Computed values

formula, system, method, remark, Fermi level above the amorphous GeO₂ VBM at which charge states 0 and -2 have equal formation energy [eV], trap level (0/-2) below EC of a-GeO₂ [eV]
an O vacancy near the interface of GeO2 on Ge(001), "4.9 Å into the amorphous GeO2 from interface 2, at a site bonded to 2 Ge", HSE06, one site in one model; one charge is only metastable; this method missed its lab check, 4.02, 1.16